First-principles data

| compound | space group | case | method | remark | result |
|---|---|---|---|---|---|
| Si-CH3-terminated amorphous SiO2 (4.1 groups per nm²) | - | reaction Ru(tmm)(CO)3 → Ru(tmm)(CO)2* + CO (Ru(tmm)(CO)3 = tricarbonyl(trimethylenemethane)ruthenium), A = 1.45 nm², P = 10 Pa | transition-state theory on rev-vdW-DF2//r²SCAN+rVV10 | this method missed its lab check on sticking probabilities; may include the release of crowding strain; one patch of a glass that a learned potential made; the saddle may be that of another motion; the slab may have a lower form | Arrhenius E_a of the reaction from the adsorbed state at 250 °C 1.83 eV; log10 of the rate constant from the adsorbed state in s⁻¹ at 250 °C -2.8; log10 of the reverse rate constant in s⁻¹ at 250 °C 9.3; log10 of the reaction probability per surface collision at 250 °C -16.1 |
| bare C54-TiSi2(001) | - | C atom (bonded to 2 H, C and S) of intact adsorbed BuSH, coverage 0.64 per nm² | PBEsol ΔSCF on r²SCAN+rVV10 geometries | its lab check passed, but had no case like this; the thin slab distorts; the surface is metastable, as it has a lower form | binding energy E_b of the carbon 1s level with respect to the Fermi energy after calibration to one experimental line 285.68 eV |
| the reaction cyclo[CH2CH2CH2CH2CH2]* → cyclo[CH2CH2CH2CH2CH]* + H* on Si-terminated ZrSi2(021) (axes c < a < b) | - | - | RPBE//rev-vdW-DF2 | the barrier may be too low, as DFT didn't follow the whole path | E_TS relative to the gas-phase reactant 1.70 eV |
| interstitial H2O (molecular or as 2 OH) in a-In-Ga-Zn-O with In:Ga:Zn = 4:2:3 | - | averaged over sites bordering voids | DD-PBE0 | a learned potential made the glass; not checked against measurements, and a related check on crystals missed | E(2 OH) − E(intact molecule) -0.58 eV |
| CH3N(CH)NH2 adsorbed on Co(0001) | - | - | optB88-vdW//rev-vdW-DF2 | the same calculation in rev-vdW-DF2 missed its lab check | formation energy relative to CH4(g), NH3(g) and H2(g) 2.95 eV |
| the gas-phase reaction HfEt → Hf + Et | - | - | ωB97M(2)//PBE0-D3(BJ) | not checked against measurements; spin-orbit coupling is treated only roughly | bond dissociation energy at 298 K (as an enthalpy) 232.1 kJ/mol |
| non-crystalline Ga2O3 | - | Ga atom (bonded to 4 O; to 5 O without the defect; 3.95 Å from the defect) at an O vacancy (charge 0; the missing O was bonded to 3 Ga; nearest metals Ga at 1.7 Å, Ga at 1.9 Å, Ga at 3.1 Å, Ga at 3.2 Å and Ga at 3.7 Å) | HSE06 on r²SCAN geometries | such values missed their lab check; a learned potential made the glass; includes a lasting rearrangement of the glass | nuclear quadrupole coupling constant C_Q of ⁷¹Ga -23.3 MHz |
| gas-phase reaction NbF3 → NbF2 + F | - | - | r²SCAN+rVV10//PBE0-D3(BJ) | not checked against measurements; a ground state's spin is unsure | reaction enthalpy Δ_rH at T = 298 K 560.8 kJ/mol |
| amorphous Si4O5N2 | - | one triplet O2 molecule, at one cell's bottleneck, in a ring of 7 Si, 2 N and 5 O atoms, centred 2.02 Å from the nearest atom of the undisturbed glass, closest contact O to N 2.32 Å | rev-vdW-DF2 on r²SCAN+rVV10 geometries | not checked against measurements; a learned potential made the glass; the search can miss sites where the gas takes an electron or reacts | permeation barrier (highest point on the lowest-barrier path through the glass, relative to the free gas) 2.19 eV; activation energy for diffusion, from the most stable site to the top of the easiest path through the glass 2.32 eV |
| amorphous In-Ga-O with In:Ga = 2:1 | - | Ga atom (neighbours O at 1.84, 1.85, 1.90 and 2.00 Å; nearest metal In at 3.03 Å; 1.97 Å from the defect) at an O vacancy (charge +1; the missing O was bonded to 1 In and 2 Ga; nearest metals Ga at 2.0 Å, In at 2.1 Å, Ga at 2.6 Å, Ga at 2.9 Å and In at 3.6 Å) | DFT (r2SCAN) | a learned potential made the glass; the structure isn't a minimum in HSE06; it may ionize in a larger cell; this form is never the stable one in HSE06 | N_s↑ − N_s↓ in the atom's PAW sphere 0.027 electrons; p-projected spin density integrated over the atomic PAW sphere 0.023 electrons; d spin density integrated over the atom's PAW sphere 0.009 electrons |
| AlN, layered hexagonal, buckling suppressed by constraint, Sc dopant on 33.3% of cation sites | - | wz (0001) in-plane lattice, ε_∥ = -2%, 1 SQS, Al32Sc16N48 | HSE06 on r²SCAN+rVV10 geometries | this method missed its lab check | computed E_g (counting any defect levels) 2.53 eV |
| amorphous HfO2 bearing 6.7 OH groups per square nanometer | - | Cl atom (bonded to Hf; accepting an H bond from O; one of 3 alike) of intact adsorbed HfCl4, adsorbed at a surface density of 0.84 × 10¹⁴ per cm² | r²SCAN+rVV10 | one small patch, and a learned potential made the glass | bond distance R(Cl–Hf) 2.42 Å; H···A hydrogen-bond length (accepted from O) 2.24 Å; Δz above the uppermost heavy atom of the adsorbate-free surface 0.6 Å |
| vapor-phase HI addition to MoO2Br2 producing MoO(OH)Br2I | - | - | transition-state theory with Eckart tunneling on CCSD(T)//ωB97X-D3(BJ) | not checked against measurements; part of the path wasn't followed, so the barrier may be higher; may be far slower at low pressure; its basis overbinds saddles with such heavy atoms, so the barrier is probably too low | common logarithm of the high-pressure limiting rate coefficient in cm³ molecule⁻¹ s⁻¹ at 100 °C -23.0; common logarithm of the high-pressure limiting rate coefficient in cm³ molecule⁻¹ s⁻¹ at 200 °C -21.1; common logarithm of the high-pressure limiting rate coefficient in cm³ molecule⁻¹ s⁻¹ at 300 °C -19.8; common logarithm of the high-pressure limiting rate coefficient in cm³ molecule⁻¹ s⁻¹ at 400 °C -18.9 |
| the reaction AlCpI2* → AlI2* + (Cp)* on Al-terminated θ-CuAl2(001) | - | - | harmonic transition-state theory on r²SCAN+rVV10//rev-vdW-DF2 | the same calculation in rev-vdW-DF2 missed its lab check on barriers | log10 of the backward rate constant in site⁻¹ s⁻¹ at 300 °C and unit coverages 6.2; log10 of the reaction probability per incident gas molecule at 300 °C 0.0 |
| clean monoclinic ZrO2(-111) surface | - | ligand transfer O* + SF4 → O-SF3* + F*, which hands F to a top Zr atom (originally bonded to 6 O), surface unit cell of 1.33 nm² | HSE06-D3(BJ)//r²SCAN+rVV10 | not checked against measurements | reactant adsorption energy before reaction (negative means binding) -0.77 eV; reaction energy relative to the separated reactants -1.86 eV; reaction energy from the separated reactants to the product, at the best site found -1.94 eV |
| clean Si(111)-2×2 with adatoms | - | band of the wag of SiH2 bonded to two Si (one mode per cell) at the reacting site after the step Si2H6(g) → Si2H5* + H* (at an adatom and the nearest rest atom (bare Si and bare Si)), 1.5 nm² cell | r²SCAN+rVV10 | the product may have lower forms | weight of the assigned motion in the band 72 % |
| pristine (100) face of TiN | - | ordered monolayer of the thiol C8H18S (R-SH → RS* + ½ H2, R = octyl) | r²SCAN+rVV10 on rev-vdW-DF2 geometries | this kind of calculation missed its lab check | surface coverage that minimizes the energy per molecule (out of 3.2, 3.74 and 4.48) 4.48 molecules/nm² |
| a shorted capacitor of polar (Pca21) Hf0.5Zr0.5O2 (111) between Mo(111) electrodes | - | 6 cation planes thick, ordered alloy, bcc Mo strained to fit the film, abrupt single-domain model, polarization counted from cubic fluorite | TASK on r²SCAN+rVV10 geometries | the same calculation in HSE06 missed its lab check; the electrode is strained by up to 7.2% | Schottky barrier for electrons Φ_Bn (P away from the contact) 1.12 eV; Schottky barrier for electrons Φ_Bn (P toward the contact) 1.49 eV; E_F − E_V at the interface that the polarisation points away from 4.22 eV; p-type SBH (polarization into the interface) 3.85 eV |
| gas-phase reaction RuO4 + SiF(OH)(OSiH3)2 → RuO3(OSiF(OSiH3)2)(OH) | - | second reactant: a molecular model of a silanol beside a fluoride; surface modeled: silica | PBE0-D3(BJ)//ωB97X-D3(BJ) | not checked against measurements; a species has a lower, rearranged form | enthalpy change of the reaction at 298 K 99.5 kJ/mol |
| the reaction CH3NH2* → CH3NH* + H* on Al-terminated RuAl(100) | - | - | optB88-vdW//rev-vdW-DF2 | the same calculation in rev-vdW-DF2 missed its lab check; the program warned about an electronic state | barrier height from the adsorbed reactant to the transition state 1.02 eV |
| Al-doped Σ3 (112)[1-10] symmetric tilt grain boundary of fcc Ir | - | Γ = 1/0.72 atoms/nm² | DFT (r2SCAN) | only its sign was checked against measurements | solute-induced change in the work of separation per solute atom in the Rice-Wang model, solute staying where cleavage leaves it (negative = embrittling) -0.43 eV; change in work of separation per area, solute retained at the site exposed by cleavage -0.10 J/m² |
| gas-phase dissociative ionization e⁻ + B(tBu)Cl2 → BCl2⁺ + tBu + 2 e⁻ | - | - | CCSD(T)//ωB97X-D3(BJ) | not checked against measurements | thermochemical threshold at 0 K 11.52 eV |
| Rh | Fm-3m, no. 225 | H interstitial at the (111) intrinsic stacking fault | DFT (r2SCAN) | - | Bader charge of H at the lowest-energy site in the fault -0.13 e; distance between hydrogen and its closest atom at the energetically most favorable site in the fault 1.945 Å; hydrogen Bader net charge away from the fault (bulk-like site) -0.10 e; nearest-neighbor distance of H far from the fault 1.939 Å; defect relaxation volume away from the fault, in the bulk-like region 2.5 Å3 |
| CCHCHCHCHCC(ads) → CCHCHCCHCC(ads) + H(ads) on the Mo(110) surface | - | - | r²SCAN+rVV10//rev-vdW-DF2 | not checked against measurements | reaction energy at infinite separation of the adsorbed species -0.36 eV |
| SiCl4 adsorbed on β-Si3N4(0001) bearing 6.0 Si–H bonds and 6.0 NH groups per nm² | - | molecular adsorption, coverage 0.67 nm⁻² | RPBE-D3//r²SCAN+rVV10 | not checked against measurements | adsorption energy (negative if bound) -0.43 eV |
| non-crystalline In–Ga–Zn oxide with [In]:[Ga]:[Zn] = 1:3:6 | - | Zn atom (bonded to 4 O; 3.66 Å from the defect) at interstitial H (charge +1; as a hydroxyl; nearest metals Zn at 2.4 Å, Zn at 2.5 Å, Zn at 2.7 Å, Ga at 2.9 Å and In at 2.9 Å) | LAK on r²SCAN geometries | such values missed their lab check; a learned potential made the glass | C_Q(⁶⁷Zn) 38.8 MHz |
| the reaction Ru(C6H6)(chd)* → Ru(cyclo[CCHCHCHCHCH])(chd)* + H* on Ru(10-11) | - | chd: 1,3-cyclohexadiene | rev-vdW-DF2 | this method missed its lab check | barrier height from the adsorbed reactant to the transition state 0.55 eV; E_TS relative to the gas-phase reactant -1.41 eV |
| SnO2:Bi (P42/mnm, 2.08% of Sn sites, [Bi] = 5.7×10²⁰ cm⁻³) | - | non-SOC calculation, ordered array of neutral impurities, host at its undoped r2SCAN lattice constants | DFT (r2SCAN) | not checked against measurements | computed E_g (undoped host) 1.787 eV |
| the reaction Ru(acac)3(g) + 15 SiHCl3(g) → RuSi(s) + 15/2 SiCl4(g) + 13/2 SiCl2(g) + 15/2 C2H2(g) + 7/2 H2(g) + 2 HCl(g) + 6 H2O(g) | - | acac: acetylacetonate | rev-vdW-DF2 | this method missed its lab check, putting depositions too far uphill | ΔE_el for the reaction 26.64 eV; free energy change of the reaction at 200 °C, 1 bar of each gas 13.47 eV; free energy change of the reaction at 300 °C, 1 bar of each gas 10.95 eV; free energy change of the reaction at 400 °C, 1 bar of each gas 8.44 eV |
| transfer of one hydrogen atom from adsorbed NH3 to the Mo/N-terminated β-Mo2N(001) surface to leave adsorbed NH2 | - | - | harmonic transition-state theory on optB88-vdW//rev-vdW-DF2 | the same calculation in rev-vdW-DF2 missed its lab check on barriers; the program warned about an electronic state | log10 k_f(200 °C) in s⁻¹ 2.4; log10 k_f(300 °C) in s⁻¹ 4.2; log10 k_f(400 °C) in s⁻¹ 5.4 |
| O in-diffusion at Co/Si-terminated CoSi(100) | - | 1.3 O atoms/nm², from the lowest-energy site within 2.15 Å below the surface to the lowest-energy site at a depth of 2.15–4.3 Å | r²SCAN+rVV10 on rescaled rev-vdW-DF2 geometries | not checked against measurements; the slab may have a lower magnetic state; a lower route may have been missed | overall activation energy (no ZPE) 1.63 eV |
| a-InGaZnO4 model prepared by cooling at 270 K/ps | - | O atom (bonded to 2 In and 1 Zn; 3.39 Å from the defect) at an O vacancy (charge 0; the missing O was bonded to 1 In and 3 Zn; nearest metals In at 1.4 Å, Zn at 1.7 Å, Zn at 2.1 Å, Zn at 2.4 Å and Ga at 3.7 Å) | HSE06 on r²SCAN geometries | such values missed their lab check; a learned potential made the glass | ¹⁷O NMR quadrupolar coupling parameter C_Q 4.56 MHz |